| Crystal | Symmetry | Method | Remark | ω_max(Γ) [cm^-1] |
|---|---|---|---|---|
| GaAl2AsSb2 | P3m1 | LDA | without LO-TO splitting | 359 |